First-principles data

YPS [Pnma], at 600 K / r2SCAN meta-GGA / lattice thermal conductivity: 3.2 W m-1 K-1 / phonon thermal conductivity of the isotopically pure crystal: 3.2 W m-1 K-1 / lattice thermal conductivity of a polycrystal with 100 nm grains: 2.7 W m-1 K-1 / phonon thermal diffusivity: 1.6 mm²/s / heat capacity at constant volume (Cv): 2.01 MJ/(m³ K) / heat-capacity-weighted mean anharmonic linewidth relative to frequency (%): 2.1
Nd₂Te₃ (neodymium telluride) [No. 62], at 600 K / r²SCAN+rVV10 / lattice contribution to the thermal conductivity along a within one grain of size 100 nm: 0.88 W m-1 K-1 / intragranular κ_lat along the b axis (grain size 100 nm): 1.2 W m-1 K-1 / single-grain lattice thermal conductivity κl (c axis, 100 nm grain): 0.72 W m-1 K-1
Bi3W2SbO12 [P1] / r2SCAN meta-GGA (remark: signs depend on the cell's orientation) / piezoelectric polarisation per unit strain, e21: -2.43 C/m² / piezoelectric polarisation per unit strain, e22: -4.09 C/m² / piezoelectric polarisation per unit strain, e23: 0.76 C/m² / piezoelectric polarisation per unit strain, e24: -0.57 C/m² / piezoelectric polarisation per unit strain, e25: -0.34 C/m² / piezoelectric polarisation per unit strain, e26: -0.37 C/m²
α-MnSe [No. 225] / r²SCAN and HSE06 / frequency ω of the strongest infrared-active mode: 134 1/cm / highest infrared intensity among the vibrational modes: 685 km/mol / sum of IR intensities: 685 km/mol / highest polar longitudinal optical phonon frequency: 232 1/cm
SiTe2 [I-42d], at 300 K / r²SCAN+rVV10 / Λ_median of heat-carrying phonons: 29 nm / median heat-carrier speed: 1.4 km s⁻¹ / median lifetime of the phonons responsible for heat conduction: 20 ps
O2 Se1 Sr2 Te1 Zn2 [No. 156] / r²SCAN + spin-orbit coupling / undoped Seebeck coefficient at 600 K in the density-of-states scattering model: -710 uV/K / undoped Seebeck coefficient at 900 K in the density-of-states scattering model: -476 uV/K
Ag2 Ba1 Ge1 S1 Se3 [No. 1] / r²SCAN+rVV10 and r²SCAN / isotropic average of the electronic dielectric tensor: 6.82
Cs2Ni3S4 [P63/mmc], holes / HSE06 + spin-orbit coupling / thermoelectric power at 900 K and a carrier density of 1e+18 cm⁻³: 728 uV/K / thermoelectric power at 900 K and a carrier density of 1e+19 cm⁻³: 530 uV/K / thermoelectric power at 900 K and a carrier density of 1e+20 cm⁻³: 331 uV/K / thermoelectric power at 900 K and a carrier density of 1e+21 cm⁻³: 136 uV/K